Computed values

Tl3OCl [Pm-3m] by HSE06 → ΔH<sub>f</sub> -0.4 eV atom⁻¹